- (-201) slab in vacuum with 6 cation layers cleaved from bulk θ-Al<sub>2</sub>O<sub>3</sub> (space group C2/m), indexed using lattice parameters 11.8, 2.9 and 5.6 Å, 2×1 simulation cell, 4 H<sub>2</sub>O per 41 Å² added to each of the two surfaces: LDA on r2SCAN+rVV10 geometries (remark: not checked against measurements) energy relative to the bulk α (corundum, R-3c) phase and free H2O at 0 K -140.0 meV per cation, energy of the crystal that it was cut from relative to the bulk α (corundum, R-3c) phase 127.8 meV per cation